orthorhombic CsNiTe (Pnma) / r2SCAN meta-GGA / ρ_calc 5.16 g/cc / E_hull (compound itself excluded from the hull) 94 meV per atom / E_coh 3.16 eV/atom / D(E_F) 0.33 per eV per atom
rhombohedral BaSr₃CdZn₃Sn₁₉ (R3m) / r²SCAN+rVV10 / ρ_calc 5.96 g/cc / E_hull (compound itself excluded from the hull) 55 meV per atom / E_coh 3.23 eV/atom
monoclinic YTa₂NbO₆ (Cm) / r2SCAN meta-GGA / ρ_calc 8.26 g/cc / E_hull (compound itself excluded from the hull) 265 meV per atom / E_coh 7.11 eV/atom
trigonal Sn₃TeS₅ (P31m) / r²SCAN+rVV10 / ρ_calc 4.76 g/cc / E_hull (compound itself excluded from the hull) 32 meV per atom / E_coh 3.58 eV/atom